First-principles data

Task: estimate the HSEsol result for a 2D sheet of SnScSbTe4 (remark: doubtful).
Answer: CBM depth below vacuum 3.9 eV

Task: estimate the PBEsol result for a 2D sheet of ordered W0.5Mo0.5O3 (remark: doubtful).
Answer: CBM depth below vacuum 6.9 eV

Q: What does SCAN give for a sheet of BiSbSe2Te?
A: The CBM depth below vacuum is 4.8 eV.

Q: What does PBEsol give for a 2D sheet of HfPtS4 (both in-plane lattice constants changed by +1.5%)?
A: The CBM depth below vacuum is 5.2 eV.

Q: What does HSE06 give for a 2D sheet of ordered InTe0.5Se0.5 (uniaxial strain of +2% in the sheet plane, transverse to the shortest primitive vector) (remark: doubtful)?
A: The CBM depth below vacuum is 3.9 eV.

Task: estimate the rev-vdW-DF2 result for a 2D sheet of SnPbSeTe (remark: doubtful).
Answer: CBM depth below vacuum 3.4 eV

Task: estimate the PBE result for a 2D sheet of AuInSe2.
Answer: CBM depth below vacuum 4.5 eV

Task: estimate the HSE06@PBE result for a 2D sheet of ordered GaSe0.75S0.25 (remark: doubtful).
Answer: CBM depth below vacuum 3.4 eV

Task: estimate the HSE06@PBE result for a 2D sheet of ordered W0.5Mo0.5S2 (both in-plane lattice constants changed by +0.75%).
Answer: CBM depth below vacuum 3.9 eV

Task: estimate the PBEsol result for a 2D sheet of SnZnSSe (uniaxial strain of -2% in the sheet plane, transverse to the shortest primitive vector) (remark: doubtful).
Answer: CBM depth below vacuum 4.7 eV

Task: estimate the WC result for a 2D sheet of Sc2BiSbSe4Te2 (both in-plane lattice constants changed by -2%) (remark: doubtful).
Answer: CBM depth below vacuum 3.1 eV

Q: What does r2SCAN give for a 2D sheet of Bi5SbSeTe8 (both in-plane lattice constants changed by +1%)?
A: The CBM depth below vacuum is 4.6 eV.

Q: What does LAK give for a 2D sheet of ordered W0.5Mo0.5Te2?
A: The CBM depth below vacuum is 3.4 eV.

Q: What does HSE06 give for a 2D sheet of Mo3Se5S (both in-plane lattice constants changed by +1.5%) (remark: doubtful)?
A: The CBM depth below vacuum is 4.2 eV.

Task: estimate the PBEsol result for a 2D sheet of In3GaSe3S (both in-plane lattice constants changed by +0.75%).
Answer: CBM depth below vacuum 4.5 eV

Q: What does PBE give for a sheet of GeSb2SeTe3 (+0.5% biaxial strain in its plane) (remark: doubtful)?
A: The CBM depth below vacuum is 4.3 eV.